First-principles data

amorphous InGaZnO4 of low density (5.53 g/cm³), O atom (bonded to 3 In and 1 Zn at 2.06 to 2.23 Å), defect-free, quenched sample 4 / HSE06 on r²SCAN geometries (remark: such values missed their lab check; a learned potential made the glass) / NQCC C_Q for ¹⁷O 4.26 MHz